Formula	Symmetry	System	Theory	Remark	Result
amorphous WO3 with 4.1 OH per nm² (a model of tungsten's native oxide)	-	tricarbonyl(trimethylenemethane)ruthenium adsorbed on a full inhibitor layer of trimethoxy(propyl)silane (bound by Si(nPr)(OMe)3 + H* → SiC5H13O2* + CH4O; 2.0 per nm²), less one molecule per cell,, 1.46 nm² cell, gas at 10 Pa	transition-state theory on HSE06-D3(BJ)//r2SCAN+rVV10	not checked against measurements; one patch of a glass that a learned potential made; with estimated vibrations	log10 θeq of the intact molecule at 250 °C, neglecting reactions -6.0
coherent rutile TiO2/ZrO2 multilayer with periodic (110) stacking	-	1 and 1 cation planes in turn, stress-free, space group Pc, the ideal rutile cell's axes a ≤ b, single domain at 0 K and fixed strain	DFT (LDA)	the same calculation in r2SCAN+rVV10 missed its lab check; the cell is polar, so this may be a frozen ferroelectric's response; undoped rutile TiO2 comes out much too soft	smallest principal value of the zero-frequency dielectric tensor 32.2; intermediate principal static dielectric constant 52.8; largest eigenvalue of the static dielectric tensor 153
B2 NiAl	-	Zr on the Al site (ZrAl)	DFT (r2SCAN)	not checked against measurements	defect relaxation volume 10.5 Å^3; biaxial strain coefficient of the formation energy, (001) plane, tensile strain positive -83 meV/%; formation energy change per unit tensile strain under [100] uniaxial stress -25 meV/%
loss of one O atom from adsorbed MoOCl4 to the Mo(321) surface, leaving MoCl4* and O*, at an oxygen precoverage of 10.8 atoms per nm²	-	1.11 nm² surface supercell	optB88-vdW//rev-vdW-DF2	the same calculation in rev-vdW-DF2 missed its lab check on clean surfaces' barriers; the layer rearranges into a higher form than its reference, and a lower one may exist; it may split as it lands; the barrier may be far too high, as the top wasn't joined to the reactant; no saddle, as the path falls straight to the products	barrier along the proposed path, relative to the adsorbed reactant 0.63 eV
isolated slab with 5 metal-atom layers built from bulk non-polar Pbcn HfO2 in the (101) orientation	-	indices defined for lattice constants 4.9, 5.7, 5.2 Å, nothing adsorbed	one-shot HSE06 on r2SCAN+rVV10 orbitals and geometries	not checked against measurements; the k-mesh can miss a band edge	IP (average of both sides) 7.10 eV; electron affinity referenced to the mean vacuum level of the two surfaces 1.81 eV; computed band gap (counting any surface states) 5.29 eV
the gas-phase dissociative ionization e⁻ + C2H5I → CH3CHI⁺ + H + 2 e⁻	-	parent molecule: iodoethane	B2GP-PLYP-D3(BJ)//ωB97X-D3(BJ)	this method's mean absolute error is over its lab check's limit	reaction threshold energy from thermochemistry at 0 K 11.68 eV
SiClI2(ads) → SiClI(ads) + I(ads) on Ni-terminated δ-Ni2Si(100) (axes b < a < c)	-	-	optB88-vdW//rev-vdW-DF2	not checked against measurements; a bond is so stretched that an adsorbate may be little more than its pieces; an adsorbate has partly split	ΔE of reaction with adsorbates at infinite separation -0.52 eV
gas-phase dissociative ionization e⁻ + GaF3(PMe3) → GaF3 + PMe3⁺ + 2 e⁻	-	-	ωB97M-V//ωB97X-D3(BJ)	not checked against measurements	reaction threshold energy from thermochemistry at 0 K 9.44 eV
lone W atom on a substrate-free pristine InSe single layer	-	at the site with the largest binding energy	r2SCAN+rVV10	-	perpendicular distance from the mid-plane of the sheet 0.00 Å; net Bader charge of W 0.02 e; Hirshfeld moment on W 1.44 μ_B; net spin moment 2 μ_B; shortest W–In interatomic distance 2.75 Å
amorphous oxide with a metal composition of In:Ga:Zn = 1:1:4	-	Zn atom (bonded to 4 O at 1.93 to 1.99 Å), defect-free quenched configuration #2	LAK on r2SCAN geometries	such values missed their lab check; a learned potential made the glass	⁶⁷Zn C_Q 10.2 MHz
hydroxylated (101) surface of α-cristobalite SiO2, 4.9 OH nm⁻², all single silanols	-	reaction O-SiH3* + H2O2 → O-SiH2(OOH)* + H2 (co-reactant's ligand exchange; following O-H* + SiH3(NiPr2) → O-SiH3* + HNiPr2; the grafted Si is bonded to one O of the surface), surface cell area 1.63 nm²	transition-state theory on HSE06-D3(BJ)//r2SCAN+rVV10	r2SCAN+rVV10 missed its lab check on barriers; a lower path may exist	log10 k (s⁻¹) for barrier crossing from the adsorbed state, 300 °C 0.2; log10 k (s⁻¹) for barrier crossing from the adsorbed state, 400 °C 1.8
cyclo[C(O)CH2CHCHCHCHCHCH]* → cyclo[C(O)CHCHCHCHCHCHCH]* + H* on Cu(111)	-	-	harmonic transition-state theory on RPBE//rev-vdW-DF2	the reactant is unbound in this method, so this means little	log10(kf/s⁻¹) at 200 °C 3.9; log10(kf/s⁻¹) at 300 °C 5.6; log10(kf/s⁻¹) at 400 °C 6.8
the gas-phase dissociation SiMe3(iBu) → SiMe3 + iBu	-	-	PBE0-D3(BJ)//ωB97X-D3(BJ)	not checked against measurements	bond cleavage energy at 0 K 3.61 eV
amorphous oxide with a metal composition of In:Ga:Zn = 10:1:1	-	Ga atom (bonded to 4 O; to 5 O without the defect; 2.35 Å from the defect) at an O vacancy holding two H (charge +2; as one H on metal and a hydroxyl; the missing O was bonded to 2 In, 1 Ga and 1 Zn; nearest metals In at 2.1 Å, Zn at 2.2 Å, In at 2.2 Å, Ga at 2.4 Å and Ga at 3.7 Å)	HSE06 on r2SCAN geometries	such values missed their lab check; a learned potential made the glass	⁷¹Ga quadrupole coupling C_Q (eQV_zz/h) 18.3 MHz
Σ3 (111)[1-10] symmetric tilt grain boundary in CsCl-type IrAl	-	-	PBEsol + spin-orbit coupling + Landauer transport	the same calculation in r2SCAN missed its lab check on pure metals' clean boundaries; may not be converged	Sharvin-corrected specific resistance 10.4 fΩ m²; ⟨R⟩, average electron reflection probability 76.2 %; G/A (Landauer) 0.07325 ×10¹⁵ S/m²
4H-SiC	-	defect pair of B on the Si site and F on the C site (BSi–FC), 4H polytype, charge 0, Cs symmetry, local vibrational mode: the highest of 2, mostly of atoms other than the defect's B and F, in a phonon gap	DFT (r2SCAN)	its lab check passed, but had no case like this	harmonic frequency ω 719 cm⁻¹; ω_harm (defect B: ¹¹B → ¹⁰B) 720 cm⁻¹; harmonic frequency with ¹³C replacing one ¹²C atom 1.66 Å from the defect's B 705 cm⁻¹
wurtzite AlN with hafnium substituted on 18.8% of cation sites and a compensating cation-vacancy concentration of 6.25% of cation sites	-	0 GPa, Al36Hf9N48 quasirandom supercell, single configuration, one polar domain	hybrid DFT (HSE06)	not checked against measurements	elastic modulus C11 310 GPa; elastic modulus C12 132 GPa; elastic modulus C13 109 GPa; elastic modulus C33 223 GPa; elastic modulus C44 96 GPa
V_O defect in the TaN(001)–a-HfO2–TaN(001) sandwich	-	N = 8.0×10¹³ cm⁻², 1.9 Å from the electrode's outermost plane at interface 2, site with 2 Hf and 1 Ta bonds	hybrid DFT (HSE06)	one site in one model; the defect moves or rebonds away from this site; includes a wider rearrangement of the stack; another form of the defect shifts it differently; only its sign was checked against measurements	electron barrier shift (positive for an increase in effective work function) 0.24 eV
amorphous InGaZnO4 (cooled at 3 K/ps)	-	O atom (bonded to 1 Ga and 2 Zn; 3.97 Å from the defect) at an O vacancy holding two H (charge +2; as one H on metal and a hydroxyl; the missing O was bonded to 2 In and 1 Ga; nearest metals Ga at 1.9 Å, In at 2.0 Å, In at 2.3 Å, Ga at 3.3 Å and Zn at 3.6 Å)	DFT (r2SCAN)	not checked against measurements; a learned potential made the glass; without the cell's charged background, about 0.2 eV higher per unit of positive charge; with the core hole its sign may differ	O 1s binding energy shift in the initial-state approximation, relative to the O mean in the pristine film -0.30 eV; O 1s binding energy shift without final-state effects, relative to the same atom in the absence of the defect -0.02 eV
alpha-TeO2	P4_12_12	Zn interstitial (Zn(i))	r2SCAN with HSE06 band edges	a further charge may be stable; a lower state may be missing	maximum stable charge state 2 e; lowest charge state that is stable 0.00 e
amorphous Si3N4 film surface with NH2 and NH site densities of 4.3 and 4.3 nm⁻², respectively	-	reaction Ru(tmm)(CO)3 → Ru(tmm)(CO)2* + CO (Ru(tmm)(CO)3 = tricarbonyl(trimethylenemethane)ruthenium) at a full inhibitor layer of hexafluoroacetylacetone (enol) (bound by Hhfac + NH2* → C5HO2F6* + NH3; 1.7 per nm²), less one molecule per cell,, supercell area 1.16 nm², p_gas = 10 Pa	transition-state theory on rev-vdW-DF2//r2SCAN+rVV10	not checked against measurements; an unconfirmed saddle; its edge-sharing tetrahedra may be unusually reactive; one patch of a glass that a learned potential made; the slab has a lower form; with estimated vibrations	log10 of the site-normalized net reaction rate in s⁻¹ at 150 °C, with competing channels neglected -15.5; log10 of the site-normalized net reaction rate in s⁻¹ at 250 °C, with competing channels neglected -12.6; log10 of the site-normalized net reaction rate in s⁻¹ at 350 °C, with competing channels neglected -10.6
Al1 N1	F-43m	Ge substituting for Al at an intrinsic stacking fault (ISF) on (111), in the q = +1 charge state	PBEsol on rescaled r2SCAN geometries (VASP)	not checked against measurements; uncertain by about 0.02 eV from the potential step across the fault	dopant segregation energy at the site closest to the fault plane, taken from the side of the polar fault with the lower dopant energy, negative values meaning segregation is favored 0.297 eV; dopant segregation energy at the most favorable site near the fault, taken from the side of the polar fault with the lower dopant energy, negative values meaning segregation is favored 0.085 eV
S substituting for Si at the metastable form of the coincidence interface of tetragonal MoSi2(110) with O-terminated α-quartz SiO2(0001)	-	area per solute 1.59 nm², supercell with 9:7 surface cells, rotation angle 19°, in-plane strains in SiO2 of 4.4% and 4%	DFT (PBEsol)	not checked against measurements; an idealized interface, with no sites tried inside the SiO2; the partner has distorted; the clean interface may be only metastable	min E_seg vs. substitutional solute in bulk MoSi2 (E_seg < 0: segregation favored) -2.16 eV
Ru	P6_3/mmc	freestanding (0001) thin film (t = 0.85 nm), 4 ML, T = 300 K, I ∥ [11-20]	DFT (r2SCAN)	not checked against measurements	G_ball/W 20.0 G₀/nm; ballistic conductance normalised to cross-sectional area 1.82 ×10¹⁵ S/m²; ballistic conductance per unit area relative to bulk 1.25; relative conductivity σ/σ_bulk (constant-τ approximation, same τ for both) 0.974